Calculated properties

TaMo4Si3 (C2/c), neutral molybdenum on the silicon site (next to 8 Mo and 2 Si), 32 atoms per supercell, pure elements as reference
functional: DFT (PBEsol)
formation energy: 2.88 eV

CaFeIrP2 (I-4m2), neutral phosphorus on the iron site, 25 atoms per supercell, pure elements as reference
functional: r2SCAN meta-GGA
formation energy: 2.63 eV